OH-terminated α-cristobalite SiO₂(101) with 4.9 single Si-OH groups per nm², band of the antisymmetric deformation of CH3 bonded to N (12 modes per cell) at the reacting site after the step Al-O-H* + Hf(NMe2)4 → Al-O-Hf(NMe2)3* + HNMe2 (earlier: AlMe3 monomer binds at O-H and loses Me as CH4, then H2O replaces the grafted group's Me with OH, releasing CH4 (twice)), in-plane cell area of 1.6 nm² by r2SCAN+rVV10 (remark: not checked against measurements; the product may have lower forms) → IR intensity per cell from the dynamic dipole normal to the surface 30 km/mol